Simulation summary

* unsupported monoclinic θ-Al₂O₃(001) film (C2/m, 6 cation layers), 2 HF adsorbed per side per 34 Å², (2×1) surface unit cell, indices of the 11.8 × 2.9 × 5.6 Å bulk cell: r2SCAN+rVV10 (remark: the same calculation in HSE06 missed its lab check; sensitive to the arrangement of H; the k-mesh can miss a band edge) IP (bulk VBM, average of both sides) 8.22 eV
* tetragonal yttrium dicarbide [I4/mmm, No. 139], single-crystalline, (101) top surface, I ∥ [010], specularity parameter p = 0 at all surfaces: r2SCAN + a Boltzmann size-effect model (remark: not checked against measurements; its bulk resistivity comes from a calculation that missed its lab check) resistivity of a 5 nm wide square wire at 295 K 48.9 μΩ-cm, resistivity of a 10 nm wide square wire at 295 K 32.5 μΩ-cm, resistivity of a 20 nm wide square wire at 295 K 24.5 μΩ-cm
* zinc-blende GaAs [F-43m], Si on Ga's site, charge +1, no free-carrier scattering, 1e20 defects/cm³: r2SCAN + T-matrix and Boltzmann transport (remark: this method missed its lab check on dopants that give free carriers; the defect's scattering is probably a little low) reduction in lattice thermal conductivity at room temperature 18 %, increase in thermal resistivity at room temperature 5.3 m K/kW
* gas-phase oxidative addition MoCp2 + H2 → MoH2Cp2: r2SCAN-D4 on a saddle from the learned potential OrbMol-v2 (remark: not checked against measurements; DFT didn't confirm this saddle) singlet transition-state energy without ZPE relative to the free reactants 38.8 kJ mol⁻¹
* the reaction SiF3I* → SiF3* + I* on Si-terminated PtSi(011) (axes b < a < c): harmonic transition-state theory on optB88-vdW//rev-vdW-DF2 (remark: the same calculation in rev-vdW-DF2 missed its lab check on barriers) log10 of the forward rate constant in s⁻¹ at 200 °C 8.7, log10 of the forward rate constant in s⁻¹ at 300 °C 9.3, log10 of the forward rate constant in s⁻¹ at 400 °C 9.8, 300 °C reverse rate constant per site at unit coverages, log10(k/s⁻¹) -3.4, log10 of the fraction of gas-phase collisions with the surface that lead to reaction at 300 °C -3.4
* amorphous In-Ga-Zn oxide (In:Ga:Zn = 10:1:1), In atom (bonded to 5 O at 2.04 to 2.22 Å), defect-free, quenched sample 4: HSE06 on r2SCAN geometries (remark: such values missed their lab check, which had only other elements; a learned potential made the glass; the sign means little, as η is near 1) ¹¹⁵In NMR quadrupolar coupling parameter C_Q 148 MHz
* gas-phase reaction Sc(SiMe3)3 → Sc(SiMe3)2 + SiMe3: PBE0-D3(BJ) (remark: not checked against measurements) DH_298 (bond dissociation enthalpy) 205.8 kJ mol⁻¹, ΔS(298 K, 1 bar) for the reaction 185 J/(mol K)
* unsupported (100) nanosheet comprising 6 cationic layers of orthorhombic Pca21-ZrO₂, polar axis [001], H₂O-covered surfaces (2 H₂O/26 Å² each): r2SCAN on r2SCAN+rVV10 geometries (remark: not checked against measurements) formation energy relative to monoclinic P21/c bulk and gas-phase H₂O at 0 K 14.7 meV per cation, total energy of the corresponding bulk phase relative to the bulk m-phase (P21/c) 50.0 meV per cation
* lone Ru ad-atom on Au(100): r2SCAN+rVV10 (remark: this method missed its lab check on metal adatoms; the adatom is metastable, as it's lower once it enters or rearranges the surface) adatom adsorption energy, E_ads = E(slab+atom) − E(slab) − E(atom) -4.018 eV
* freestanding (100)-oriented antipolar Pbca Hf₀.₅Zr₀.₅O₂ thin film with a thickness of 6 cation layers, planes indexed in a 10.0 × 5.2 × 5.1 Å lattice, alternating hafnium and zirconium planes, NH replacing oxygen at 1 site(s) per 27 Å² on each face: r2SCAN+rVV10 (remark: not checked against measurements) out-of-plane distance between metal-ion layers 1 and 2, numbered from each free surface and averaged over the two 2.530 angstrom, out-of-plane distance between metal-ion layers 2 and 3, numbered from each free surface and averaged over the two 2.692 angstrom, out-of-plane distance between metal-ion layers 3 and 4, numbered from each free surface and averaged over the two 2.322 angstrom
* free pair of neutral helium and bromine atoms, lowest state identified, spin-unrestricted SCF: scalar-relativistic r2SCAN expectation value of S² at a separation of 0.07 Å 0.75, expectation value of S² at a separation of 0.1 Å 0.75, expectation value of S² at a separation of 0.125 Å 0.75, expectation value of S² at a separation of 0.15 Å 0.75, expectation value of S² at a separation of 0.2 Å 0.75, expectation value of S² at a separation of 0.25 Å 0.75
* decomposition of adsorbed CCHCHCHCC to adsorbed CCHCHCHC and adsorbed atomic carbon on the Rh(111) surface: rev-vdW-DF2 d(C–C) at the saddle point for the bond being cleaved 1.97 angstrom, imaginary frequency of the transition state (magnitude, rigid slab) 326 cm-1, Bader charge on the adsorbate in the transition state (net) -0.78 e, zero-point vibrational energy correction to the forward reaction barrier -0.08 eV
* cubic Y2O3 [Ia-3], N on O's site, charge 0, spin 1/2, about C1 symmetry, nucleus: O with 4 Y at 2.25 to 2.34 Å, 2.95 Å from the atom with the most spin: PBEsol on HSE06 geometries a_iso(¹⁷O) -2.38 MHz, electron–nuclear dipolar coupling constant T for ¹⁷O (A∥ = A_iso + 2T) -4.44 MHz, ¹⁷O quadrupole coupling constant -0.49 MHz, ∫(ρ↑ − ρ↓) dV over the atom's Voronoi cell 0.027 electrons
* elementary step H₂* → 2H* on Mo(110) in the presence of 2.7 CH₂CHCH₂* per nm², lateral cell area: 1.12 nm²: harmonic transition-state theory on rev-vdW-DF2 (remark: this method missed its lab check on clean surfaces' barriers) log10 of the forward rate constant in s⁻¹ at 200 °C 13.0, log10 of the forward rate constant in s⁻¹ at 300 °C 13.1, log10 of the forward rate constant in s⁻¹ at 400 °C 13.1, 300 °C reverse rate constant per site at unit coverages, log10(k/s⁻¹) 4.8, log10 of the reactive sticking probability at 300 °C, assuming no blocking by the layer 0.0
* free pair of neutral niobium and rhenium atoms, lowest electronic state found, relative to the separated-atom limit: scalar-relativistic ωB97M-V (remark: not checked against measurements; lacks spin-orbit coupling, which matters here) energy relative to the separated atoms at R = 1.8 Å -1.763 eV, energy relative to the separated atoms at R = 2 Å -2.840 eV
* dissociative electron attachment to gas-phase SiF₂(OH) producing SiF₂⁻ and OH: B2GP-PLYP-D3(BJ)//ωB97X-D3(BJ) (remark: not checked against measurements) 0 K thermochemical threshold energy 3.16 eV